Calculated properties

compound & case & method & remark & result \\
\hline
bare GaAs(111)B-(2×2) & reaction As4(g) → As4* (adsorption of a growth species), 1.66 nm² cell & r²SCAN+rVV10 & not checked against measurements & reaction energy for adsorption (negative if exothermic) -0.54 eV \\
Si adsorbed on W(100) & 1.2 Si atoms/nm², most stable site & RPBE on rescaled rev-vdW-DF2 geometries & the same calculation in rev-vdW-DF2 missed its lab check on pure metals & adsorption energy of Si relative to elemental solid Si, negative if exothermic -2.12 eV \\
atomic N on the stepped Rh(211) surface & 1.4 N atoms/nm², most stable site & rev-vdW-DF2 & this method missed its lab check on pure metals & adsorption energy of N relative to gas-phase NH3 − 3/2 H2 (negative = exothermic) 0.07 eV \\
InN(10-10) surface without adsorbates & reaction GaH(g) → GaH* (adsorption of a growth species), 1.61 nm² cell & RPBE//r²SCAN+rVV10 & not checked against measurements & reaction energy for adsorption (negative if exothermic) -2.22 eV \\
AlN(000-1)-(2×2)-Al_ad, clean surface & reaction AlCH3(g) → AlCH3* (adsorption of a growth species), 1.00 nm² cell & RPBE//r²SCAN+rVV10 & not checked against measurements & reaction energy for adsorption (negative if exothermic) -3.35 eV \\
one H2 molecule on free-standing pristine monolayer 1H-MoTe2 & - & r²SCAN+rVV10 & r2SCAN+rVV10 missed its lab check on the few such cases measured & adsorption energy at the physisorption minimum (negative for binding) -0.029 eV \\
clean (2×2)-reconstructed InP(111)A surface & reaction InCl(g) → InCl* (adsorption of a growth species), 1.80 nm² cell & HSE06-D3(BJ)//r²SCAN+rVV10 & not checked against measurements & reaction energy for adsorption (negative if exothermic) -1.27 eV \\
atomic F on the Si-terminated hexagonal MoSi2(10-11) surface & 1.4 F atoms/nm², most stable site & rev-vdW-DF2 & this method missed its lab check on pure metals & chemisorption energy of F relative to HF(g) − ½ H2(g), negative if exothermic -1.23 eV \\
atomic P on the stepped (211) facet of Ir & 1.4 P atoms/nm², most stable site & BEEF-vdW on rescaled rev-vdW-DF2 geometries & the same calculation in rev-vdW-DF2 missed its lab check on pure metals & adsorption energy of P relative to gas-phase PH3 − 3/2 H2 (negative = exothermic) -2.55 eV \\
adsorbed N on the (111) surface of ferromagnetic Ni & 2.1 N atoms/nm², most stable site & rev-vdW-DF2 & this method missed its lab check on pure metals & adsorption energy of N relative to gas-phase NH3 − 3/2 H2 (negative = exothermic) 0.57 eV \\
H2 (one molecule) on free-standing h-BN monolayer with a mono-H-terminated 13-atom pore (the three rings about one B, 9 rim atoms) & - & RPBE-D3(0) on r²SCAN+rVV10 geometries & r2SCAN+rVV10 missed its lab check on the few such cases measured & adsorption energy at the physisorption minimum (negative for binding) -0.105 eV \\
one H2 molecule on free-standing pristine monolayer 1H-WS2 & - & RPBE-D3(0) on r²SCAN+rVV10 geometries & r2SCAN+rVV10 missed its lab check on the few such cases measured & adsorption energy at the physisorption minimum (negative for binding) -0.069 eV \\
one H2 molecule on free-standing graphene with a divacancy whose 4 rim atoms each carry one H & - & rev-vdW-DF2 on r²SCAN+rVV10 geometries & r2SCAN+rVV10 missed its lab check on the few such cases measured & adsorption energy at the physisorption minimum (negative for binding) -0.068 eV \\
one NO molecule on free-standing monolayer 1H-MoS2, vacancy of one Mo plus all six S neighbours & - & rev-vdW-DF2 on r²SCAN+rVV10 geometries & r2SCAN+rVV10 missed its lab check on the few such cases measured; the molecule can also react with the sheet & adsorption energy at the physisorption minimum (negative for binding) -0.192 eV \\
one Ne atom on free-standing graphene with a divacancy whose 4 rim atoms each carry one H & - & rev-vdW-DF2 on r²SCAN+rVV10 geometries & r2SCAN+rVV10 missed its lab check on the few such cases measured & adsorption energy at the physisorption minimum (negative for binding) -0.045 eV \\
Cl adsorbed on Al-terminated NiAl(100) & 1.5 Cl atoms/nm², most stable site & r²SCAN+rVV10 on rescaled rev-vdW-DF2 geometries & the same calculation in rev-vdW-DF2 missed its lab check on pure metals; the clean slab may be magnetic & chemisorption energy of Cl relative to HCl(g) − ½ H2(g), negative if exothermic -2.16 eV \\